r²SCAN+rVV10 gives TaC10N2H10Cl4 (C2/m) a hole mass along an axis tilted 28° from [101] of 5.2 mₑ and a hole eff. mass (b direction) of 8.7 mₑ. DFT (r2SCAN) predicts that Zr2ON2 (C2) has a m_h at 8° to the (001) plane normal of 1.9 mₑ, a hole eff. mass (b direction) of 3.5 mₑ and a m_h at 8° to [100] of 4.1 mₑ. r²SCAN+rVV10 gives C11H12OS2 (P-1) a m_h* (19° from b) of 3.8 mₑ, an effective hole mass along a direction tilted 26° from the normal to the b–c plane of 8.4 mₑ and a m_h at 16° to the (001) plane normal of 34 mₑ. DFT (r2SCAN) predicts that CuPtF6 (Cc) has a hole mass along an axis tilted 20° from [10−1] of 24 mₑ and a hole eff. mass (b direction) of 27 mₑ.